Calculated properties

Cd2SeTe in P3m1, Bi substituting for Te, 1 in 9 | PBEsol (remark: doubtful: it includes the strain energy of another functional's geometry) | substitution energy E_sub 1.82 eV
rock-salt silver chloride, (001) face, 8.4 Å film | PBE | VBM depth below vacuum 5.61 eV; vs measured: AgCl (Fm-3m): ionisation energy = 6 eV (photoemission threshold)
B11 ZrAg in P4/nmm, (001) surface, 6.5 Å film | MACE-MPA-0 (machine-learned potential) | surface energy per unit area 2.23 J/m²
In₄GaSb₂As₃ in Cm | r²SCAN | In₄GaAs₅–In₄GaSb₅ mixing energy (Imm2 endmembers as reference) 24.50 meV atom⁻¹